Computed values

[HSE06 hybrid DFT] wurtzite aluminum nitride in P63mc, Sc_Al–H_i center, charge 0, spin 1/2, about Cs symmetry, nucleus: H with 2 Al at 2.01 Å, 1 Sc at 2.03 Å and 3 N at 2.09 to 2.15 Å, part of the defect and with the most spin (remark: this charge is never the stable one): smallest-magnitude principal value of the ¹H hyperfine tensor = 1086 MHz, ¹H hyperfine parameter A2 (principal values ordered by magnitude) = 1086 MHz, largest-magnitude principal value of the ¹H hyperfine tensor = 1093 MHz
[HSE06 hybrid DFT] silicon-I, Ag_Si–H_i center, charge 0, spin 1, about C3v symmetry, nucleus: H with 1 Si at 1.49 Å and 1 Ag at 1.96 Å, part of the defect, 3.16 Å from the atom with the most spin (remark: not fully relaxed): smallest-magnitude principal value of the ¹H hyperfine tensor = -0.45 MHz, ¹H hyperfine parameter A2 (principal values ordered by magnitude) = -0.45 MHz, largest-magnitude principal value of the ¹H hyperfine tensor = 1.29 MHz